* polar Pca2₁ ZrO₂ containing Tm on 18.8% of cation sites together with compensating O-site vacancies on 4.69% of O sites, stress-free, one quasi-random Zr26Tm6O61 cell: r2SCAN+rVV10 (remark: the polar phase is strongly distorted) ECN of Tm 6.8, average bond length of Tm 2.282 Å, ECN of Zr 6.5, average bond length of Zr 2.137 Å, ECN of O 3.4, average bond length of O 2.157 Å
* polar Pca2₁ Hf₀.₅Zr₀.₅O₂ containing Tm on 18.8% of cation sites together with compensating O-site vacancies on 4.69% of O sites, stress-free, one quasi-random Hf13Zr13Tm6O61 cell: r2SCAN+rVV10 (remark: the polar phase is strongly distorted) ECN of Tm 6.7, average bond length of Tm 2.281 Å, ECN of Hf 6.5, average bond length of Hf 2.125 Å, ECN of Zr 6.5, average bond length of Zr 2.137 Å